According to HSE06 on r2SCAN geometries, an O atom (bonded to 2 In and 1 Ga at 1.85 to 2.14 Å) in a-InGaZnO₄ at a low density of 4.75 g/cm³ (pristine, quenched model 1) (remark: such values missed their lab check; a learned potential made the glass) has a ¹⁷O quadrupole coupling C_Q (eQV_zz/h) of -4.70 MHz.